First-principles data

compound & space group & functional & shear modulus μ [GPa] & modulus of elasticity [GPa] \\
\hline
Y4N3 & R-3m, rhombohedral & r2SCAN+rVV10 & 65 & 164 \\
Pt3Au & Pm-3m, cubic & r²SCAN & 57 & 158 \\
Y5S6 & C2/m, monoclinic & r2SCAN+rVV10 & 51 & 126 \\
ordered Hf0.5Zr0.5C & P4/mmm, tetragonal & r2SCAN+rVV10 & 186 & 445 \\
ZnB4O7 & Cmcm & r²SCAN & 136 & 343 \\
ZrGeO3 & R-3, rhombohedral & r2SCAN+U+rVV10 & 25 & 63 \\
Mn5CrO8 & C2/m, monoclinic & r²SCAN & 52 & 140 \\
PtSi3P2 & P1, triclinic & r2SCAN+rVV10 & 92 & 225 \\
Hf4N5 & I4/m, tetragonal & r²SCAN & 150 & 369 \\
BiSc4Te3 & R3m, rhombohedral & r2SCAN+rVV10 & 39 & 98 \\
FeCo4Al5 & P4/mmm, tetragonal & r²SCAN & 123 & 295 \\
Ga2SiTe & I-42d, tetragonal & r²SCAN & 36 & 89 \\
La2Ga2Se & R-3m, rhombohedral & r2SCAN+D4 & 50 & 121 \\
V2MoMnB4 & Pmm2 & r²SCAN & 218 & 514 \\
Sr2Y2O5 & Pbam, orthorhombic & r²SCAN & 35 & 93 \\
LiMg3Ga3 & Cmcm & r²SCAN & 22 & 58 \\